Co3PdMn2 (space group P3m1) / DFT-PBEsol / density of states within about 0.2 eV of the Fermi level 1.280 states/eV per atom / spin polarisation near the Fermi level -34.58 % / largest spin moment on one atom 1.720 μB
hcp ruthenium, at 5 GPa / MS2 / density of states within about 0.2 eV of the Fermi level 0.764 states/eV per atom / mean Fermi velocity 6.733 10⁵ m/s
HfZr2VN4 (space group C2/m) / SCAN / density of states within about 0.2 eV of the Fermi level 0.202 states/eV per atom / spin polarisation near the Fermi level -40.18 % / largest spin moment on one atom 1.989 μB
FeRu (space group Pm-3m) / DFT-r2SCAN (remark: not the ground state) / density of states within about 0.2 eV of the Fermi level 1.068 states/eV per atom / mean Fermi velocity 3.170 10⁵ m/s / spin polarisation near the Fermi level 72.72 % / largest spin moment on one atom 3.150 μB